At the rev-vdW-DF2 level, a single Ti-for-Co substitution 3.0 Å under the mixed Co–Si termination of CoSi(100) (remark: this method missed its lab check on pure metals) shows an E_seg (vs. equivalent site 4.3 Å deep, negative when this site is preferred) of -0.55 eV.
At the HSE06 on r2SCAN geometries level, B substituting for C at the (0001) single Shockley-type stacking fault, (4,2) in Zhdanov notation, in C1 Si1 (P6_3mc) (6H polytype, Zhdanov notation read towards the Si face, charge state -1) (remark: not checked against measurements) shows a dopant segregation energy at the site closest to the fault plane, taken from the side of the polar fault with the lower dopant energy, negative values meaning segregation is favored of -0.043 eV.
According to RPBE on r2SCAN geometries, manganese on the ruthenium sublattice at the γus configuration for (10-10) slip by 1/3[-12-10] in Ru (P6_3/mmc) (remark: not checked against measurements) has an E_seg at the site nearest the fault plane, negative for binding of -0.129 eV and a minimum segregation energy among sites near the fault, negative if attractive of -0.188 eV.